First-principles data

Q: What does harmonic transition-state theory on RPBE//rev-vdW-DF2 give for the dissociation of adsorbed MoO2Cl into adsorbed MoOCl and O on O-precovered Mo(110) (8.0 O atoms per nm²) (lateral cell area: 1.12 nm²) (remark: the barrier may be too high, as the path starts above the reactants' lowest state; the saddle has no imaginary mode on a rigid slab; the layer rearranges into a higher form than its reference, and a lower one may exist)?
A: The common logarithm of the rate constant of the back reaction in s⁻¹ per site, at 300 °C and unit coverages is 5.1.